Task: estimate the vdW-DF-C09 result for O2Ru(110) [C2/m] (9.0 Å slab).
Answer: DOS within ~0.2 eV of EF 0.528 states/eV per atom

Task: estimate the r²SCAN result for Ir2LaMg4(100) [P4_2/mnm] (4.2 Å slab).
Answer: DOS within ~0.2 eV of EF 0.579 states/eV per atom

Q: What does PBEsol+D3 give for ordered Mg0.4Cd0.4Zn0.2S(010) [Cm] (6.0 Å slab)?
A: The electron affinity is 3.30 eV.

Task: estimate the rVV10 result for a Zr-for-W substitution in 2H-Te2W (1 out of 8).
Answer: substitution energy -1.69 eV

Q: What does HSE12s give for Cr2Rh3Zn(101) [P4/mmm] (5.7 Å slab)?
A: The DOS within ~0.2 eV of EF is 0.380 states/eV per atom, the spin polarization ratio near the Fermi energy is 29.28 % and the max. atomic spin moment ms is 3.648 μ_B.

Task: estimate the r²SCAN result for neutral Nb on the vanadium site in CNbV [C2/m] (simulation box of 36 atoms).
Answer: mean outward relaxation of the nearest neighbours around the defect 0.044 Å and maximum host-atom displacement 0.067 Å

Task: estimate the HSE result for Mg3Ag2Al7 [R-3m].
Answer: DOS within ~0.4 eV of EF 0.288 states/eV per atom

Q: What does r²SCAN give for Au2BaBiSb(100) [P4/nmm] (9.9 Å slab)?
A: The average nearest-neighbor distance ⟨dNN⟩ is 2.894 Å, the extent of the slab's atomic coordinates along the surface normal is 7.928 Å and the minimum atomic pair distance r_min is 2.671 Å.

Q: What does HSE give for a neutral La vacancy (site 2 of 4) in AlLa9Sn2 [P4/mmm] (24-atom supercell, elemental reference states) (remark: doubtful: it includes the strain energy of another functional's geometry)?
A: The defect formation enthalpy ΔHf is 1.19 eV.

Task: estimate the HSE result for perovskite GaLuO3(100) [Pnma] (5.5 Å slab).
Answer: average nearest-neighbor distance ⟨dNN⟩ 1.946 Å, extent of the slab's atomic coordinates along the surface normal 4.560 Å and minimum atomic pair distance r_min 1.869 Å

Q: What does DFT-LDA give for a Zr-for-Hf substitution in ordered HfGa0.5Al1.5 [R-3m] (1 out of 8)?
A: The DOS within ~0.4 eV of EF is 0.371 states/eV per atom.

Task: estimate the GGA-PBEsol result for ScV2 [I4/mmm].
Answer: E_f 0.12 eV per atom

Q: What does r²SCAN+D3(BJ) give for LiO6ScSi2 clinopyroxene(001) [C2/c] (10.1 Å slab)?
A: The ionisation energy is 6.03 eV.

Q: What does r²SCAN give for Ru3PtGa4 [R-3m]?
A: The volume is 13.7 A^3/atom.

Q: What does GGA-PBEsol give for CsSe2TeTl(010) [C2/m] (8.1 Å slab)?
A: The electron affinity is 3.66 eV.

Q: What does HSE give for a Ba-for-Rb substitution in BiK2Rb [Fm-3m] (1 out of 8) (remark: doubtful)?
A: The cell spin magnetic moment is 1 μ_B.

Task: estimate the PET-OMat-S (machine-learned potential) result for Cd substituting for Pt in PtS [P42/mmc] (1 in 16).
Answer: substitution energy 0.11 eV

Task: estimate the optB86b-vdW result for an In-for-vanadium substitution in SV [P-6m2] (1 out of 18).
Answer: DOS within ~0.4 eV of EF 0.783 states/eV per atom

Task: estimate the r²SCAN+SOC result for the (010) surface of HT-TiPtGe [Pnma] (5.8 Å film).
Answer: DOS within ~0.2 eV of EF 0.861 states/eV per atom

Q: What does PET-OMAD-S (machine-learned potential) give for a Na-for-Ca substitution in CaIn5Zn [P4/mmm] (1 out of 4)?
A: The substitution energy is 1.07 eV.

Q: What does GGA-PBEsol give for neutral interstitial C in Ca2GaGe4Zn3 [P-4m2] (30-atom supercell, elemental reference states)?
A: The defect formation enthalpy ΔHf is 2.69 eV.

Q: What does r²SCAN give for Fe5Ir(110) [P4/mmm] (7.9 Å slab)?
A: The net magnetic moment μ is 2.53 μ_B/atom.

Task: estimate the BEEF-vdW result for HfTa2Nb2 [R-3m].
Answer: DOS within ~0.2 eV of EF 1.393 states/eV per atom

Q: What does r²SCAN+SOC give for the (100) surface of TaRu2Ge [I4/mmm] (8.3 Å film)?
A: The vacuum work function is 4.54 eV.